Calculated properties

Task: estimate the HISS result for BaMgAl3 [I-4m2].
Answer: elastic modulus C33 95.29 GPa, elastic modulus C44 51.73 GPa, Poisson's ratio (Hill) 0.181, longitudinal acoustic velocity (polycrystalline average) 5.626 km/s, polycrystalline shear wave velocity 3.510 km/s and Debye temperature derived from elastic moduli 393.9 K

Q: What does SCAN give for orthorhombic Ga6S2OSe6 [Imm2] (keeping the Al6S2OSe6 lattice)?
A: The computed energy band gap is 2.04 eV.

Q: What does PBEsol give for hexagonal KBaSb [P-62m]?
A: The formation energy from the elements is -0.76 eV/atom.

Q: What does PBEsol+DMFT give for Fe2B [I4/mcm] (at 4.5 GPa)?
A: The highest long-lived on-site d-electron moment in the paramagnetic (PM) phase is 0.807 Bohr magnetons, the max. instantaneous d moment is 1.905 Bohr magnetons and the quasiparticle mass renormalization is 2.023.

Q: What does r2SCAN give for tetragonal LiFe2B2 [I4/mmm]?
A: The volume is 9.6 A^3/atom.

Task: estimate the vdW-DF-C09 result for trigonal Ti2Ir3Ru3 [P-3m1].
Answer: density of states within about 0.4 eV of the Fermi energy 1.013 states/eV per atom

Q: What does PBEsol give for Ca2MoO5 [C2]?
A: The min. optical phonon freq. at Γ (imag. as negative) is 156.0 cm-1.

Q: What does PBEsol give for tetragonal TiAlCo2 [P4/mmm]?
A: The total magnetic moment per atom is 0.16 μ_B/atom.
When TiAlCo2 (L2_1, Fm-3m) is measured, the saturation moment per atom is 0.175 μB.

Q: What does r²SCAN+D3(BJ) give for Bi3SbSTe5 [R3m]?
A: The volume is 32.7 A^3/atom.

Q: What does MACE-MPA-0 (machine-learned potential) give for monoclinic Ca2IrInO6 [C2/m]?
A: The G_Hill is 44.91 GPa, the Young's modulus E in the Hill approximation is 121.3 GPa, the Poisson's ratio (Hill) is 0.350, the longitudinal acoustic velocity (polycrystalline average) is 5.582 km/s, the polycrystalline shear wave velocity is 2.679 km/s and the Debye temperature derived from elastic moduli is 383.1 K.

Task: estimate the PBEsol result for Co8Ga [I4/mmm].
Answer: volume 10.6 A^3/atom

Task: estimate the PBEsol result for MoRuIrO6 [P3m1] (-3.6% biaxial strain in the (0001) plane, other dimensions held).
Answer: computed energy band gap 0.00 eV

Q: What does r2SCAN give for rhombohedral Mg2Ti3GaO8 [R-3m]?
A: The volumetric mass density is 4.262 g/cm³, the mean nearest-neighbor separation is 1.986 Å, the lattice parameter a is 5.925 Å, the c-axis length is 14.99 Å and the average distance from the Ti site to its 6 nearest neighbors is 2.056 Å.

Task: estimate the rev-vdW-DF2 result for montroydite (HgO) [Pnma].
Answer: hole effective mass m_h* harmonically averaged over directions 1.276 m0

Task: estimate the PET-OMat-S (machine-learned potential) result for ScAg2O4 [I41/a] (-2% biaxial strain in the (001) plane).
Answer: E_strain 7.402 meV per atom and avg. in-plane stress (+ = tension) -5.110 GPa

Task: estimate the PET-OMAD-S (machine-learned potential) result for monoclinic Hf6C3N [C2].
Answer: min. optical phonon freq. at Γ (imag. as negative) 99.62 cm-1